The neutral silver vacancy (V_Ag) in AgCu9 [Pmmm] (supercell of 40 atoms) was studied in r2SCAN meta-GGA, where its mean outward shift of the defect site's first shell of neighbours equals -0.054 Å and its largest shift of a host atom equals 0.182 Å.

Within HSE06 hybrid DFT, the (010) surface of ZrTi2SiO8 [Cmmm] (9.7 Å film) is found to have a mean distance to the nearest neighbour of 1.826 Å, a distance between the film's outermost nuclei of 8.886 Å and a shortest distance between two atoms of 1.692 Å.

BLaS3 [P2_1/m] was studied in DFT-LDA (remark: doubtful: it includes the strain energy of another functional's geometry), where its formation energy equals -1.4 eV/atom.

Within r2SCAN meta-GGA, a sheet of Sn3CuO4 is found to have a density of states within about 0.4 eV of the Fermi level of 0.120 states/eV per atom.

The (0 0 1) surface plane of monoclinic wolframite-type copper tungstate (10.0 Å thick film) was studied in AM05 (remark: not the ground state), where its density of states within about 0.2 eV of the Fermi level equals 0.643 states/eV per atom.

The (0 1 0) surface plane of Al2Ga3P2Sb3 [Cm] (4.1 Å thick film) was studied in DFT (PBEsol), where its calculated band gap equals 1.4 eV.

Ge4S2Se3Sn [R3m] was studied in DFT (PBEsol), where its bulk modulus equals 49 GPa.

A substitutional mercury impurity at the aluminum site (Hg_Al) in delafossite silver aluminate [R-3m] (1/7 substitution) was studied in r2SCAN meta-GGA, where its net spin moment of the cell equals 1 μB and its largest spin moment on one atom equals 0.150 μB.

The neutral germanium vacancy (V_Ge) (next to 1 Ge and 3 Sn) in GeSn [Cm] (supercell of 36 atoms) was studied in r2SCAN meta-GGA, where its mean outward shift of the defect site's first shell of neighbours equals -0.412 Å and its largest shift of a host atom equals 0.859 Å.

Within r2SCAN meta-GGA, a substitutional sodium impurity at the calcium site (Na_Ca) (site 2 of 3) in Ca3Gd4O9 [R3] (1/6 substitution) is found to have a calculated widest gap near the Fermi level of 3.552 eV and a calculated gap between filled and empty levels of 0.000 eV.

Within optB88-vdW, the (101) surface of RhNi4 [I4/m] (9.0 Å film) is found to have a work function of 4.5 eV.

HgS3SeZn3 [R3m] was studied in BEEF-vdW, where its electron effective mass equals 0.11 m_e.